Calculated properties

We ran PET-OMAD-S (machine-learned potential) on monoclinic yttrium scandium aluminum nitride YSc2AlN4 (P2/m, monoclinic) (under uniaxial strain of -4.5% in the [010] direction) and found that its elastic strain energy is 27.59 meV per atom and its σ (uniaxial, tension positive) is -17.74 GPa. When cubic cadmium zinc scandium oxide CdZnSc4O8 (F-43m, cubic) (+1.5% shear deformation between [110] and [001]) is calculated with PET-OMAD-S+D3(BJ) (machine-learned potential), the elastic strain energy is 0.654 meV per atom and the τ is 1.157 GPa. We ran GGA-PBEsol on monoclinic ordered Ge0.5Si0.5O2 (P2_1, monoclinic) (under uniaxial strain of -3% in the [100] direction) and found that its elastic strain energy is 2.532 meV per atom and its σ (uniaxial, tension positive) is -1.488 GPa. When Ni4AgCuSn2 (R-3m) (+1.5% biaxial strain in the (10-10) plane, other dimensions held) is calculated with MACE-MPA-0 (machine-learned potential), the elastic strain energy is 5.801 meV per atom and the average in-plane normal stress (+ tensile, − compressive) is 4.193 GPa. When HfGe2Si3N8 (C2) (-3% biaxial strain in the (001) plane, other dimensions held) is calculated with MACE-MPA-0 (machine-learned potential), the elastic strain energy is 26.56 meV per atom and the average in-plane normal stress (+ tensile, − compressive) is -13.66 GPa. We ran PET-OMat-S+D3(BJ) (machine-learned potential) on HfZrS2Se2 (Pm) (+0.8% uniaxial strain along [010]) and found that its elastic strain energy is 0.526 meV per atom and its σ (uniaxial, tension positive) is 0.910 GPa. When cubic N2 O6 Zn1 (Pa-3, cubic) (under uniaxial strain of -1.5% in the [111] direction) is calculated with GGA-PBEsol, the elastic strain energy is 0.626 meV per atom and the σ (uniaxial, tension positive) is -0.830 GPa. We ran PET-OMat-S (machine-learned potential) on orthorhombic lead zirconium niobium oxide Pb3ZrNb2O9 (Cmmm, orthorhombic) (+1.6% equibiaxial strain in (001)) and found that its elastic strain energy is 7.182 meV per atom and its average in-plane normal stress (+ tensile, − compressive) is 4.890 GPa. When orthorhombic indium(III) oxide (Pbcn, orthorhombic) (+2.25% shear deformation between [010] and [100]) is calculated with GGA-PBE, the elastic strain energy is 1.464 meV per atom and the τ is 1.628 GPa. We ran PET-OMat-S+D3(BJ) (machine-learned potential) on hexagonal ordered W0.5Mo0.5S2 (P-6m2, hexagonal) (+2% equibiaxial strain in (0001)) and found that its elastic strain energy is 11.43 meV per atom and its average in-plane normal stress (+ tensile, − compressive) is 5.088 GPa. When rhombohedral cobalt nickel silicide Co2Ni3Si10 (R-3m, rhombohedral) (+1.6% equibiaxial strain in (0001)) is calculated with GFN1-xTB (tight binding), the elastic strain energy is 4.048 meV per atom and the average in-plane normal stress (+ tensile, − compressive) is 2.637 GPa. We ran r²SCAN on trigonal strontium zinc antimonide SrZn2Sb2 (P-3m1, trigonal) (under uniaxial strain of +1.5% in the [11-20] direction) and found that its elastic strain energy is 1.168 meV per atom and its σ (uniaxial, tension positive) is 1.195 GPa. We ran DFT-LDA on monoclinic Ge1 O6 Si2 (C2, monoclinic) ([001] axis strained by +2.4%, remaining dimensions unchanged) and found that its elastic strain energy is 2.557 meV per atom and its σ (uniaxial, tension positive) is 2.736 GPa. When trigonal Al3 As2 Sb1 (P3m1, trigonal) (under uniaxial strain of +1.5% in the [0001] direction) is calculated with PET-MAD-S 1.6 (machine-learned potential), the elastic strain energy is 1.954 meV per atom and the σ (uniaxial, tension positive) is 1.681 GPa. We ran GFN1-xTB (tight binding) on trigonal indium gallium aluminum nitride In4GaAlN6 (P3m1, trigonal) ([11-20] axis strained by +2%, remaining dimensions unchanged) and found that its elastic strain energy is 2.428 meV per atom and its σ (uniaxial, tension positive) is 2.435 GPa. We ran GGA-PBEsol on rhombohedral lithium bismuth titanium oxide LiBiTi2O6 (R3, rhombohedral) (-2% equibiaxial strain in (0001)) and found that its elastic strain energy is 7.864 meV per atom and its average in-plane normal stress (+ tensile, − compressive) is -5.689 GPa. When cubic beryllia (F-43m, cubic) (+1.6% equibiaxial strain in (111)) is calculated with GGA-PBE, the elastic strain energy is 5.466 meV per atom and the average in-plane normal stress (+ tensile, − compressive) is 7.980 GPa. When stannite CCdTS (+1.2% equibiaxial strain in (001)) is calculated with r²SCAN, the elastic strain energy is 1.292 meV per atom and the average in-plane normal stress (+ tensile, − compressive) is 0.869 GPa. When tetragonal barium tin titanium oxide Ba3SnTi2O9 (P4/mmm, tetragonal) (+0.5% equibiaxial strain in (100)) is calculated with CHGNet 0.3.0 (machine-learned potential), the elastic strain energy is 0.611 meV per atom and the average in-plane normal stress (+ tensile, − compressive) is 1.354 GPa. When orthorhombic I2 O1 Sr2 (Ibam, orthorhombic) (-0.5% equibiaxial strain in (100)) is calculated with GGA-PBE, the elastic strain energy is 0.169 meV per atom and the average in-plane normal stress (+ tensile, − compressive) is -0.164 GPa. We ran DFT-LDA on rhombohedral ordered In1.5Ga0.5O3 (R3, rhombohedral) (+2% equibiaxial strain in (0001)) and found that its elastic strain energy is 9.821 meV per atom and its average in-plane normal stress (+ tensile, − compressive) is 7.119 GPa. When orthorhombic tungsten molybdenum silicide W2MoSi6 (C222, orthorhombic) ([001] axis strained by -1.5%, remaining dimensions unchanged) is calculated with HSE (remark: doubtful: it includes the strain energy of another functional's geometry), the elastic strain energy is 0.703 meV per atom. We ran GGA-PBEsol on rhombohedral indium aluminum oxide InAlO3 (R3c, rhombohedral) (+1% equibiaxial strain in (0001)) and found that its elastic strain energy is 2.693 meV per atom and its average in-plane normal stress (+ tensile, − compressive) is 4.477 GPa. We ran GGA-PBEsol on a sheet of WSeTe (+2.4% biaxial strain in its plane) and found that its elastic strain energy is 14.51 meV per atom and its mean in-plane 2D stress (positive = tensile) is 2.846 N/m.